{"compound": "Pb2ZnSSe2", "space_group": "P3m1", "method": "DFT (PBEsol)", "conduction-band effective mass [m₀]": 0.57}
{"compound": "rhombohedral ScYS3", "space_group": "R3c", "method": "BLYP", "conduction-band effective mass [m₀]": 1.22}
{"compound": "monoclinic La4TeSe3At4", "space_group": "Cm", "method": "r²SCAN+D4", "conduction-band effective mass [m₀]": 1.80}
{"compound": "monoclinic CdSnSiO5", "space_group": "C2/c", "method": "r²SCAN+D3(BJ)-ATM", "conduction-band effective mass [m₀]": 0.33}
{"compound": "KNaTeCl6", "space_group": "P312", "method": "rMS-RPBEl", "remark": "doubtful", "conduction-band effective mass [m₀]": 3.05}
{"compound": "monoclinic MgCdZnSeS2", "space_group": "C2", "method": "DFT (r2SCAN)", "conduction-band effective mass [m₀]": 0.19}
{"compound": "monoclinic PbCu2SiSe2Te2", "space_group": "C2", "method": "DFT (r2SCAN)", "conduction-band effective mass [m₀]": 0.30}
{"compound": "rhombohedral ZnPb3Te4", "space_group": "R3m", "method": "DFT (PBEsol)", "conduction-band effective mass [m₀]": 0.54}